DFT results

Task: estimate the r2SCAN + transition-state theory with r2SCAN vibrations result for the silicon vacancy on the silicon/tungsten-terminated (103) face of WSi2 in the C11b structure (unreconstructed) (remark: this method missed its lab check on pure metals' adatoms; this ideal face wouldn't be stable in equilibrium; may not be converged with the cell's size).
Answer: log10 [δ_sD_s (cm³/s)] along [010], 100 °C, stoichiometric compound -39.4, log10 [δ_sD_s (cm³/s)] along [010], 300 °C, stoichiometric compound -29.4 and log10 [δ_sD_s (cm³/s)] along [010], 400 °C, stoichiometric compound -26.6